Computed values

According to Boltzmann transport at a constant relaxation time (r2SCAN's bands fitted to HSE06's, with spin-orbit coupling), Bi2MgTe4 [R-3m] (temperature: 300, bands: hse06, doping: 19) has a Seebeck coefficient with 10¹⁹ electrons per cm³ at 300 K from the bands alone of -110 μV/K, a conductivity mass with 10¹⁹ electrons per cm³ at 300 K of 0.20 mₑ, a complexity factor with 10¹⁹ electrons per cm³ at 300 K of 0.9, a peak power factor with electrons at 300 K for 10 fs of 1.7 μW/(cm K²), a peak power factor with electrons at 300 K for 10 fs along the best axis of 2.6 μW/(cm K²) and a ratio of the best axis's peak power factor with electrons at 300 K to the worst axis's at that doping of 51.2.

According to Boltzmann transport at a constant relaxation time (r2SCAN's bands fitted to HSE06's, with spin-orbit coupling), KAg3Sn4Ge3Si3As12 [R3] (temperature: 300, bands: hse06, doping: 19) has a Seebeck coefficient with 10¹⁹ electrons per cm³ at 300 K from the bands alone of -161 μV/K, a conductivity mass with 10¹⁹ electrons per cm³ at 300 K of 0.32 mₑ, a complexity factor with 10¹⁹ electrons per cm³ at 300 K of 1.0, a peak power factor with electrons at 300 K for 10 fs of 2.3 μW/(cm K²), a peak power factor with electrons at 300 K for 10 fs along the best axis of 3.2 μW/(cm K²) and a ratio of the best axis's peak power factor with electrons at 300 K to the worst axis's at that doping of 1.8.